DFT results

Calculations on MoTiSe₄ (space group Cmmm) with GGA-PBEsol yield an energy of formation of -0.61 eV per atom. With HSE, we obtain for lithium trisilicate (space group Pbcm) (-0.8% uniaxial strain along [100]) a theoretical band gap of 7.19 eV. Calculations on MgCd₃Se₂Te₂ (space group Cmm2) with TASK (remark: doubtful) yield an extinction coefficient at 589 nm of 0.001. Calculations on La₂Cu₂AlGa₅ (space group Amm2) (+1.2% uniaxial strain along [001]) with HSE yield a theoretical band gap of 0.00 eV.